Computed values

formula  system  method  remark  O 1s XPS binding energy shift (initial-state approximation) referenced to the mean of all O sites in the defect-free film [eV]  ΔE_B(O 1s, initial state) with respect to the same site in the defect-free cell [eV]
amorphous InGaZnO4 (cooled at 3 K/ps)  O atom (bonded to 1 In, 2 Ga and 1 Zn; 2.84 Å from the defect) at an O vacancy (charge +2; the missing O was bonded to 3 In; nearest metals In at 2.3 Å, In at 2.6 Å, In at 2.7 Å, Ga at 2.8 Å and Ga at 3.1 Å)  r2SCAN  not checked against measurements; a learned potential made the glass; without the cell's charged background, about 0.2 eV higher per unit of positive charge; with the core hole its sign may differ  0.51  0.54